Computed values

In4NPAs2 (space group R3m) by r²SCAN+SOC → average volume per atom 24.4 Å³/atom